DFT results

Compound; Symmetry; System; Functional; Remark; Result
Cs3CuO; P63/mmc; -0.5% uniaxial strain along [1-100]; DFT (PBEsol); doubtful; uniaxial stress, positive in tension -0.030 GPa
Hg₃Cd₃SeTe₅; Cm; -; PET-OMat-S (machine-learned potential); -; "shear modulus (Hill average) 13.18 GPa; Young's modulus (Hill average) 35.09 GPa"